{"formula": "clean W(100)", "case": "one impact of a neutral 25 eV He atom, target at 0 K, bombarded at normal incidence, line of incidence 0.46 Å from W in the surface plane and 1.80 Å from W 1.5 Å beneath it, depth zero at the highest host atom, negative on the vacuum side", "xc": "r²SCAN molecular dynamics", "remark": "one trajectory, not a mean", "increase in potential energy at t = 0.4 fs [eV]": 0.02, "increase in potential energy at t = 2.2 fs [eV]": 0.09, "increase in potential energy at t = 4.1 fs [eV]": 0.24, "increase in potential energy at t = 6 fs [eV]": 1.44, "increase in potential energy at t = 8.5 fs [eV]": 20.49, "increase in potential energy at t = 11 fs [eV]": 2.67}
{"formula": "amorphous SiO2 slab terminated with OH at an areal density of 4.1 nm⁻²", "case": "etch step (*O)2Si(OH)2 + H2O(g) + H2O(g) → (*O)Si(OH)3 + *OH + H2O(g) (H2O breaking the Si-O back bond, with a second H2O as the proton's relay; once the site has reacted with 1 H2O), reaction site: Si, initial bonds to O: 1.62, 1.63, 1.63 and 1.64 Å, bond broken: 1.63 Å, cell area: 1.45 nm²", "xc": "r²SCAN+rVV10", "remark": "one patch of a glass that a learned potential made; one site of one small amorphous model; the surface is metastable, as it has a lower form", "Si-O distance at the transition state (a bond that the reaction forms) [Å]": 1.70, "O-H distance at the transition state (a bond that the reaction forms, shorter of two) [Å]": 1.02, "O-H distance at the transition state (a bond that the reaction forms, longer of two) [Å]": 1.45, "O-H distance at the transition state (a bond that the reaction breaks, shorter of two) [Å]": 1.08, "O-H distance at the transition state (a bond that the reaction breaks, longer of two) [Å]": 1.60, "scissile Si–O bond length in the transition structure [angstrom]": 1.88}
{"formula": "low-density a-InGaZnO4 model with ρ = 5.24 g·cm⁻³", "case": "Zn atom (neighbours O at 1.87, 1.88 and 1.92 Å; nearest metal In at 3.02 Å; 2.2 Å from the defect) at an O vacancy (charge +2; the missing O was bonded to 1 In, 1 Ga and 1 Zn; nearest metals In at 2.2 Å, Zn at 2.2 Å, Ga at 2.8 Å, Zn at 3.1 Å and In at 3.5 Å)", "xc": "HSE06 ΔSCF on r²SCAN geometries", "remark": "not checked against measurements; a learned potential made the glass; includes a lasting rearrangement of the glass; without the cell's charged background, about 0.2 eV higher per unit of positive charge", "ΔEB(Zn 2p) with respect to the pristine-film Zn average [eV]": 0.82}
{"formula": "bare Ru(0001)", "case": "C atom (bonded to 3 C, and to Ru of the surface) of intact adsorbed benzaldehyde, coverage 0.99 per nm²", "xc": "PBEsol ΔSCF on r²SCAN+rVV10 geometries", "remark": "not checked against measurements", "core-level C 1s binding-energy shift (relative to C bonded to 3 C in gaseous benzaldehyde, after adding the adsorbate-free surface's work function) [eV]": -0.85}
{"formula": "shorted FeCAP made of (111)-oriented Pca21 Hf0.5Zr0.5O2 and Ru(0001) electrodes", "case": "6 cation planes thick, ordered alloy, at -2% biaxial strain, hcp Ru strained to fit the film, abrupt single-domain model, polarization counted from cubic fluorite", "xc": "HSE06 band edges on the r²SCAN+rVV10 line-up", "remark": "this method missed its lab check", "electron injection barrier at the electrode from which the polarization points away [eV]": 2.21, "electron Schottky barrier height with polarization pointing toward the interface [eV]": 2.45, "hole barrier Φh at the interface with negative bound polarization charge [eV]": 3.57, "Schottky barrier for holes ΦBp (P toward the contact) [eV]": 3.34}
{"formula": "clean Co(0001)", "case": "reaction HfCp(OMe)3 → C8H13HfO3* + H* (by C-H scission; HfCp(OMe)3 = (cyclopentadienyl)trimethoxohafnium), supercell area of 0.84 nm²", "xc": "r²SCAN+rVV10", "remark": "crowded by its periodic images", "dTS(C–H) of the bond cleaved in the reaction [angstrom]": 1.60, "lower limit of the transition-state imaginary frequency [cm^-1]": 829, "zero-point energy of the transition state less that of the separated reactants [eV]": -0.17}
{"formula": "rhombohedral Zn3Au6Sr2", "sg": "R-3c", "case": "DFT-r2SCAN optimised crystal structure", "xc": "LAK + Boltzmann transport with a constant mean free path", "remark": "the same calculation in r2SCAN missed its lab check; the mean Hall coefficient's sign depends on the scattering that is assumed", "ordinary RH (B ∥ a, B → 0, 295 K) [×10⁻¹⁰ m³/C]": -2.47, "low-field ordinary Hall coeff. (295 K, B ∥ c, n-type negative) [×10⁻¹⁰ m³/C]": 3.53, "ordinary Hall effect (OHE) coefficient averaged over orientations at 295 K (weak field, negative for electrons) [×10⁻¹⁰ m³/C]": -0.471}
{"formula": "single Fe atom on S-deficient freestanding monolayer 1T-ZrS2, with a closest pair of S atoms removed from the top and bottom surfaces", "xc": "RPBE on r²SCAN+rVV10 geometries", "remark": "the same calculation in r2SCAN+rVV10 missed its lab check; the empty opening is metastable", "adsorption energy at the most stable site, relative to the isolated atom (positive = bound) [eV]": 3.45, "energy at the top of the pass-through barrier, relative to the atom far from the sheet [eV]": -2.24, "energy at the most stable site relative to an adatom on the pristine sheet [eV]": 0.13, "transition-state energy of through-layer migration, adatom on the pristine layer as reference [eV]": 1.35}
{"formula": "B/P co-doped amorphous silica (3 B and 2 P per 14 Si, Si28B6P4O75 supercell)", "case": "reaction P-O + H2O → P-OH + H-O of one molecule with one P-O bond, local environment of one typical 1.56 Å bond: 4 O around the attacked P, 1 P and 1 Si around the departing O, with a 151° bond angle at the latter", "xc": "PBE0-D3(BJ) on r²SCAN+rVV10 geometries", "remark": "the same calculation in r2SCAN+rVV10 missed its lab check on reaction energies; the glass is a bond-switching model", "energy of reaction from the separated gas molecule and glass, negative when energetically favored [eV]": -0.48}
{"formula": "Br-covered Cu(100) at a coverage of 7.9 Br atoms/nm², starting from the clean surface", "case": "reaction 1/2 Br2(g) → Br(surface), cell area 1.01 nm²", "xc": "rev-vdW-DF2//r²SCAN+rVV10", "remark": "r2SCAN+rVV10 missed its lab check", "mean differential reaction energy over the range from zero to this coverage [eV]": -1.83, "average reaction energy from 3.9 per nm² to this coverage [eV]": -1.64}
{"formula": "a-Al2O3 slab with 7.2 surface OH per nm²", "case": "tetrakis(dimethylamido)hafnium adsorbed on a full inhibitor layer of acetic acid (bound by AcOH + OH* → C2H3O2* + H2O; 5.4 per nm²), less one molecule per cell,, supercell area of 1.11 nm²", "xc": "ωB97M-V//r²SCAN+rVV10", "remark": "not checked against measurements; one patch of a glass that a learned potential made; the reference layer relaxed to a lower form; the slab has a lower form", "E_ads of the molecule (negative = bound) [eV]": -1.10}
{"formula": "gaseous PtBr2(CO)2", "case": "name: dibromodicarbonylplatinum", "xc": "ωB97M-V//ωB97X-D3(BJ)", "Br 4p character of the vertically ionized orbital [%]": 89, "Pt 5d character of the vertically ionized orbital [%]": 10, "rms radius of the hole orbital for vertical ionization [angstrom]": 2.1}
{"formula": "diamond cubic Si", "sg": "Fd-3m", "case": "N in an interstitial position, charge 0, spin 1/2, about Cs symmetry, nucleus: Si with 1 N at 1.73 Å and 3 Si at 2.29 to 2.65 Å, with the most spin", "xc": "PBEsol on HSE06 geometries", "remark": "the isotropic part lacks core polarization", "²⁹Si isotropic hf coupling (Axx + Ayy + Azz)/3 [MHz]": -109, "anisotropic ²⁹Si hyperfine constant b (A∥ = a + 2b) [MHz]": -34.3}
{"formula": "Ge", "sg": "P63/mmc", "case": "Tl on Ge's site at the I3 (T2) stacking fault on (0001), charge -1", "xc": "PBEsol on rescaled r²SCAN geometries (VASP)", "remark": "not checked against measurements", "E_seg at the site nearest the fault plane, negative for binding [eV]": -0.011}
{"formula": "zinc-blende BP", "sg": "F-43m", "case": "Al in an interstitial position, in the q = +3 charge state", "xc": "r²SCAN", "isotropic on-site force constant of Al [eV/Å²]": 20.0}
{"formula": "amorphous In-Ga-Zn oxide (In:Ga:Zn = 1:3:6)", "case": "O atom (bonded to 3 Zn at 1.86 to 1.92 Å) (the lower in coupling of 2 such), defect-free, quenched sample 1", "xc": "HSE06 on r²SCAN geometries", "remark": "such values missed their lab check; a learned potential made the glass", "electric quadrupole coupling constant C_Q of the O-17 nucleus [MHz]": 3.69}
{"formula": "Rh adatom on free-standing 1H-MoS2 monolayer with a θ = 21.8° 5-7 tilt GB featuring S-S bonds", "case": "at the top of the penetration barrier", "xc": "r²SCAN+rVV10", "remark": "the spin state depends on the k-mesh", "Hirshfeld spin population of Rh, N↑ − N↓ [μB]": 0.27, "total magnetization [μB]": 3}
{"formula": "Al2O3 layer on the (110) surface of In0.5Ga0.5As", "case": "O atom (bonded to 2 Al at 1.76 to 1.89 Å and 1 Ga at 2.05 Å; 1.0 Å into the amorphous Al2O3 from the interface) in a stack", "xc": "r²SCAN ΔSCF on HSE06 geometries", "remark": "atoms' shifts narrowly missed their lab check; one small model of the interface; the alloy is an ordered stand-in", "O 1s binding energy shift relative to the average inside the amorphous Al2O3 [eV]": -1.39}
{"formula": "amorphous In-Ga-Zn oxide (In:Ga:Zn = 4:1:1)", "case": "mean spectrum of 8 random O atoms, defect-free, quenched sample 1, 1 eV broadening, energy scale calibrated to ZnO's measured peak", "xc": "LAK with a full core hole on r²SCAN geometries", "remark": "such values missed their lab check; a learned potential made the glass", "E_onset (O K-edge, σ = 0.25 Mb) [eV]": 531.48, "centroid energy of the O K-edge absorption spectrum between 528 and 548 eV [eV]": 538.40, "E_peak (O K-edge XAS, peak 1 of 2) [eV]": 533.6, "photon energy of O K-edge absorption peak 2 of 2 [eV]": 537.6}
{"formula": "Ir80Al20 as a non-crystalline solid", "case": "quenched from the melt", "xc": "r²SCAN on PBEsol geometries", "remark": "a learned potential made the glass", "approximate fraction of the projected DOS at the Fermi energy on Ir atoms [%]": 100, "approximate fraction of the projected DOS at the Fermi energy on Al atoms [%]": 0.0}
{"formula": "rock-salt TaC", "sg": "Fm-3m", "case": "DFT-r2SCAN optimised crystal structure", "xc": "LAK", "Fermi velocity averaged over the Fermi surface [×10⁵ m/s]": 10.6}
{"formula": "gaseous HfOCl2", "case": "name: dichlorooxohafnium", "xc": "binary-encounter-Bethe (BEB) theory on Hartree-Fock orbitals with an ωB97M-V threshold", "remark": "not checked against measurements; Hartree-Fock's electronic state may differ from DFT's", "total electron impact ionisation cross-section at 12 eV [Å²]": 0.0812, "total electron impact ionisation cross-section at 15 eV [Å²]": 1.12, "total electron impact ionisation cross-section at 20 eV [Å²]": 3.91, "total electron impact ionisation cross-section at 30 eV [Å²]": 7.44, "total electron impact ionisation cross-section at 50 eV [Å²]": 10.4, "total electron impact ionisation cross-section at 70 eV [Å²]": 11.1}
{"formula": "AlN(10-10) fully covered by NH2 on the top Al sites and H on the top N sites, one per site", "case": "reaction N-H* + HfCl4 → N-HfCl3* + HCl (first ligand exchange), surface supercell of 0.93 nm²", "xc": "transition-state theory on r²SCAN+rVV10", "remark": "this method missed its lab check on barriers; other bonds change too; the products lie above the transition state", "lg(k/s⁻¹), adsorbed state → TS, at 100 °C": 1.5, "lg(k/s⁻¹), adsorbed state → TS, at 200 °C": 3.8, "lg(k/s⁻¹), adsorbed state → TS, at 300 °C": 5.2, "lg(k/s⁻¹), adsorbed state → TS, at 400 °C": 6.3}
{"formula": "reaction N(CH3)2* + NH3* → HN(CH3)2* + NH2* on N-terminated ε-TaN(10-11)", "xc": "harmonic transition-state theory on optB88-vdW//rev-vdW-DF2", "remark": "the same calculation in rev-vdW-DF2 missed its lab check on barriers", "log10(kf/s⁻¹) at 200 °C, per site at unit coverages": 1.2, "log10(kf/s⁻¹) at 300 °C, per site at unit coverages": 3.1, "log10(kf/s⁻¹) at 400 °C, per site at unit coverages": 4.4, "log10 of the reverse rate constant in s⁻¹ at 300 °C, per site at unit coverages": 1.0}
{"formula": "Hf0.5Zr0.5O2 in the tetragonal P42/nmc phase with 6.25% indium and 6.25% tantalum substitution on the cation sublattice", "case": "zero stress, one Hf14Zr14In2Ta2O64 special quasirandom structure (SQS)", "xc": "r²SCAN+rVV10", "remark": "not checked against measurements", "bulk modulus (Voigt–Reuss–Hill average) [GPa]": 199, "Hill shear modulus, GH [GPa]": 55}
{"formula": "OH-covered m-HfO2(001) with 7.6 nm⁻² bridge-bonded OH, after one-for-one Br-for-OH exchange of 0.9 OH nm⁻²", "case": "reaction OH(surface) + HBr(g) → Br(surface) + H2O(g), cell area 1.05 nm²", "xc": "rev-vdW-DF2//r²SCAN+rVV10", "remark": "not checked against measurements", "mean differential reaction energy over the range from zero to this coverage [eV]": -0.06}
{"formula": "Al(N(CH3)2) adsorbed on Al-terminated RuAl(100)", "xc": "rev-vdW-DF2", "remark": "this method missed its lab check", "formation energy referenced to solid Al and gas-phase CH4, NH3 and H2 [eV]": 1.18}
{"formula": "surface reaction C2H5(ads) → C2H4(ads) + H(ads) on the Mo/N-terminated (001) plane of β-Mo2N", "xc": "RPBE//rev-vdW-DF2", "remark": "not checked against measurements", "reaction energy for separately adsorbed reactants and products [eV]": 0.05}
{"formula": "F dopant at the O site of amorphous Ga-Zn-O with cation ratio Ga:Zn = 1:2", "case": "n-type limit (EF at the CBM), chemical potentials set by ½F2 and ½O2, original first shell of the O site: Ga at 1.89 Å, Zn at 1.96, 2.01 and 2.02 Å", "xc": "DD-PBE0", "remark": "a learned potential made the glass; not checked against measurements; one site in one model; the ion has left its site, so it's more like an interstitial near a neutral vacancy", "E_form, charge state -1 [eV]": -0.17}
{"formula": "gaseous SiHBr3", "case": "name: tribromosilane", "xc": "ωB97M-V//ωB97X-D3(BJ)", "cation energy change on optimisation from the neutral molecule's geometry [eV]": -0.51}
{"formula": "non-crystalline Ga-Zn oxide of metal composition Ga:Zn = 2:1", "case": "O atom (bonded to 2 Ga and 1 Zn; 3.98 Å from the defect) at interstitial H (charge -1; as H on metal; nearest metals Zn at 1.6 Å, Zn at 1.7 Å, Zn at 2.4 Å, Zn at 2.8 Å and Ga at 3.5 Å)", "xc": "r²SCAN", "remark": "such values missed their lab check; a learned potential made the glass; usually not the lowest form at this charge; includes a lasting rearrangement of the glass", "electric quadrupole coupling constant C_Q of the O-17 nucleus [MHz]": -4.69, "quadrupole asymmetry parameter η": 0.82}
{"formula": "initially bare TiN(100), then modified (added Cl: 5.6 per nm²)", "case": "recoil ejection of Cl from the surface, kick along the outward normal to the Cl atom, which has 1 Cl-Ti bond to the surface and is outermost, 0.71 nm² cell at 0 K", "xc": "r²SCAN molecular dynamics", "remark": "not checked against measurements", "estimated outward translational energy of the desorbed Cl atom after a recoil of 4.23 eV [eV]": 0.01, "estimated outward translational energy of the desorbed Cl atom after a recoil of 4.463 eV [eV]": 0.24, "estimated outward translational energy of the desorbed Cl atom after a recoil of 6.232 eV [eV]": 1.93}